First-principles data

1. rhombohedral BiFeO3 (space group R3c), +2.25% biaxial strain in the (0001) plane, other dimensions held: DFT (r2SCAN) net spin moment 0.00 μ_B/atom [experiment: BiFeO3 (perovskite): saturation moment per atom = 0.01 μB (in a saturating field, 5 K, weak ferromagnetism of canted antiferromagnet, epitaxial film, SQUID magnetometry)]
2. Hf3TiO8 (space group P-43m): DFT (PBEsol) (remark: doubtful) hole eff. mass (directional harmonic avg.) 2.304 m_0
3. kesterite Cu2NiSnSe4, +1.5% (110) biaxial strain: PET-OMat-S (machine-learned potential) strain energy Es 2.714 meV/atom, average in-plane stress (tensile positive) 1.290 GPa
4. cubic MnSe (space group F-43m), in the ferromagnetic phase: DFT (r2SCAN) formation energy from the elements -0.89 eV per atom [experiment: MnSe (Fm-3m): formation enthalpy = -37 kcal/mol (298 K)]
5. rhombohedral MgZn5S6 (space group R3): DFT (PBEsol) hole eff. mass (directional harmonic avg.) 0.472 m_0
6. rhombohedral CdSn3S2Se2 (space group R-3m), -1% (0001) biaxial strain: DFT (LDA) strain along the (0001) plane normal 1.205 %
7. hexagonal CoBC (space group P-6m2), under an applied pressure of 3 GPa: DFT (PBE) cell volume per atom 7.6 Å³ per atom
8. orthorhombic Na2TaNbO6 (space group Pmm2): MACE-MPA-0 (machine-learned potential) cell volume per atom 12.9 Å³ per atom
9. rhombohedral Li4Mn3NiO8 (space group R-3m): DFT (PBEsol) (remark: not the ground state) largest atomic spin magnetic moment 2.174 μB
10. tetragonal Sr2MnFeO6 (space group P4/mmm), +0.75% (001) biaxial strain: SevenNet-l3i5 (machine-learned potential) strain energy Es 0.637 meV/atom, average in-plane stress (tensile positive) 1.144 GPa
11. Sn3S2Se (space group C2/m), +2% uniaxial strain along [001]: rev-vdW-DF2 first-shell Se bond distance (max.) 3.036 Å, mean lateral strain ε_lat -0.609 %
12. Ta2O5 (space group C2/m), -1% biaxial strain in the (001) plane: DFT (LDA) lattice constant a 7.004 Å, b-axis lattice constant 7.470 Å, unit cell dimension c 3.803 Å, volumetric mass density 8.057 g/cm³, average nearest-neighbor distance ⟨dNN⟩ 1.905 Å, shortest bond length from Ta to its first coordination sphere 1.884 Å [experiment: unstrained Ta2O5 (phase not stated): density = 8.2 g/cm³ (given as specific gravity)]